crystal	case	method	remark	result
SiCHCH2 adsorbed on Cu(111)	-	rev-vdW-DF2	-	net Bader charge on the adsorbate 0.34 e; work function change on adsorption (one adsorbate per 0.9 nm²) -0.62 eV; highest harmonic wavenumber of the adsorbate 3106 cm-1
NH$_{2}$ on Ir(111) with one fcc-hollow O per four surface Ir atoms in a (2×2) arrangement	coverage 0.98 per nm², intact	r2SCAN+rVV10	-	net Bader charge on the adsorbate -0.17 e; work function change on adsorption -0.56 eV; magnitude of the adsorbate's Hirshfeld spin moment 0.00 μB
CH3CH(CH3)NC(CH3)NC(CH)CH3 adsorbed on Al/Ni-terminated NiAl(110)	-	rev-vdW-DF2	-	net Bader charge on the adsorbate -1.75 e; work function change on adsorption (one adsorbate per 1.64 nm²) -0.94 eV; highest harmonic wavenumber of the adsorbate 3094 cm-1
fluorine adatom on a clean gold (111) surface	coverage 0.86 per nm²	r2SCAN+rVV10	the real surface's reconstruction is left out	net Bader charge on the adsorbate -0.66 e; work function change on adsorption 0.23 eV; magnitude of the adsorbate's Hirshfeld spin moment 0.00 μB
Ni(CH2CHCH2) adsorbed on Ni(111)	-	rev-vdW-DF2	-	net Bader charge on the adsorbate 0.21 e; work function change on adsorption (one adsorbate per 0.85 nm²) -0.82 eV; highest harmonic wavenumber of the adsorbate 3120 cm-1
adsorbed CH$_{3}$C(CH)CH on Al/Sc-terminated Al$_{3}$Sc(111)	-	rev-vdW-DF2	-	net Bader charge on the adsorbate -2.09 e; work function change on adsorption (one adsorbate per 1.16 nm²) -0.32 eV; highest harmonic wavenumber of the adsorbate 3022 cm-1
BCl$_{3}$ adsorbed on hydroxylated m-ZrO$_{2}$(-111), 4.5 bridging OH nm⁻²	coverage 0.75 per nm², intact	r2SCAN+rVV10	a bond of the surface opens	net Bader charge on the adsorbate 0.03 e; vacuum level shift on adsorption 0.33 eV
clean C54-TiSi$_{2}$(001) with adsorbed TiF$_{4}$	coverage 0.64 per nm², intact	r2SCAN+rVV10	the thin slab distorts; the surface is metastable, as it has a lower form	net Bader charge on the adsorbate -0.73 e; work function change on adsorption 0.73 eV
clean NiO(100) with adsorbed HF	coverage 0.73 per nm², intact	r2SCAN+rVV10	no Hubbard U; at best metastable, as a reacted form is lower in r2SCAN+rVV10	net Bader charge on the adsorbate -0.09 e; vacuum level shift on adsorption 0.37 eV; magnitude of the adsorbate's Hirshfeld spin moment 0.02 μB
HBr adsorbed on fluorinated monoclinic HfO$_{2}$(001) with 7.6 bridging F per nm²	coverage 0.95 per nm², intact	r2SCAN+rVV10	one of several forms of this termination; the surface is metastable, as it has a lower form; at best metastable, as a reacted form is lower in r2SCAN+rVV10	net Bader charge on the adsorbate 0.07 e; vacuum level shift on adsorption -0.39 eV
BF adsorbed on Mo(111)	-	rev-vdW-DF2	-	net Bader charge on the adsorbate -0.65 e; work function change on adsorption (one adsorbate per 1.2 nm²) 0.12 eV; highest harmonic wavenumber of the adsorbate 1147 cm-1
adsorbed SiCl$_{2}$SiCl$_{3}$ on Ni/Si-terminated NiSi(111)	-	rev-vdW-DF2	-	net Bader charge on the adsorbate -0.26 e; work function change on adsorption (one adsorbate per 1.16 nm²) 0.29 eV; highest harmonic wavenumber of the adsorbate 569 cm-1
NH adsorbed on Si-terminated CoSi2(111)	-	rev-vdW-DF2	-	net Bader charge on the adsorbate -1.28 e; work function change on adsorption (one adsorbate per 1.12 nm²) -0.30 eV; highest harmonic wavenumber of the adsorbate 3371 cm-1
COH adsorbate on Mo$_{5}$Si$_{3}$(110), Si-terminated	-	rev-vdW-DF2	-	net Bader charge on the adsorbate -0.53 e; work function change on adsorption (one adsorbate per 1.01 nm²) -0.28 eV; highest harmonic wavenumber of the adsorbate 3498 cm-1
Hf(N(CH3)2)4(NH) adsorbed on Hf/N-terminated HfN(100)	-	rev-vdW-DF2	the program warned about an electronic state	net Bader charge on the adsorbate -1.50 e; work function change on adsorption (one adsorbate per 1.54 nm²) 0.03 eV; highest harmonic wavenumber of the adsorbate 3397 cm-1
AlMe3 adsorbed on bare θ-TaN(0001), ending in Ta	coverage 1.12 per nm², intact	r2SCAN+rVV10	the surface is metastable, as it has a lower form; at best metastable, as a reacted form is lower in r2SCAN+rVV10; some Bader basins are ill defined	net Bader charge on the adsorbate -0.57 e
Al(CH3CH(CH2)CH3)(acac) adsorbed on Al/Rh-terminated RhAl(110)	acac: acetylacetonate	rev-vdW-DF2	-	net Bader charge on the adsorbate -0.52 e; work function change on adsorption (one adsorbate per 1.77 nm²) -0.48 eV; highest harmonic wavenumber of the adsorbate 3035 cm-1
Hf(NEtMe)4 adsorbed on amorphous SiO2 with 4.1 OH per nm²	coverage 0.69 per nm², intact	r2SCAN+rVV10	one small patch, and a learned potential made the glass; the surface is metastable, as it has a lower form; at best metastable, as a reacted form is lower in r2SCAN+rVV10	net Bader charge on the adsorbate 0.07 e; vacuum level shift on adsorption -0.63 eV
cyclo[C(CH2)CCHCHCH] adsorbed on Si-terminated PtSi(011) (axes b < a < c)	-	rev-vdW-DF2	-	net Bader charge on the adsorbate -1.43 e; work function change on adsorption (one adsorbate per 1.58 nm²) -0.15 eV; highest harmonic wavenumber of the adsorbate 3136 cm-1
TiI adsorbed on Al-terminated Al3Ti(110)	-	rev-vdW-DF2	-	net Bader charge on the adsorbate 0.40 e; work function change on adsorption (one adsorbate per 1.4 nm²) 0.44 eV; highest harmonic wavenumber of the adsorbate 317 cm-1
atomic H adsorbed on Rh(111) precovered with 15.9 Si per nm²	1.57 nm² cell	rev-vdW-DF2	-	net Bader charge on the adsorbate -0.59 e; work function change on adsorption -0.06 eV; highest harmonic wavenumber of the adsorbate 2088 cm-1
CH$_{2}$C(O)O adsorbed on the Co (0001) facet	-	rev-vdW-DF2	-	net Bader charge on the adsorbate -1.09 e; work function change on adsorption (one adsorbate per 0.85 nm²) -0.14 eV; highest harmonic wavenumber of the adsorbate 3019 cm-1
XeF$_{2}$ adsorption complex on hydroxylated rutile SnO$_{2}$(110) (4.7 terminal OH/nm², 4.7 bridging OH/nm²)	coverage 0.78 per nm², intact	r2SCAN+rVV10	-	net Bader charge on the adsorbate 0.00 e; vacuum level shift on adsorption -0.08 eV
SiHMe3 adsorbed on bare TiN(111), ending in Ti	coverage 1.08 per nm², intact	r2SCAN+rVV10	the slab's magnetism is unchecked; the slab's magnetism is probably much exaggerated; at best metastable, as a reacted form is lower in r2SCAN+rVV10	net Bader charge on the adsorbate -0.43 e; work function change on adsorption -1.01 eV; magnitude of the adsorbate's Hirshfeld spin moment 0.10 μB